Compound, Symmetry, System, Method, Remark, Result
Ni2Si, Pnma, Ni vacancy defect (VNi), RPBE, the same calculation in r2SCAN missed its lab check on diffusion in compounds, "defect formation energy (effective), E_f^eff, for the on-stoichiometry crystal at 300 °C 0.80 eV"
single palladium adatom on the palladium-terminated (11-20) face of Fe2P-structured Pd2Si, -, "ideal cut, lowest-energy termination", RPBE, "not checked against measurements; this ideal face wouldn't be stable in equilibrium; the crystal distorts easily, so it may depend on the cell", 300 °C effective formation energy referred to the bulk crystal at stoichiometry -0.03 eV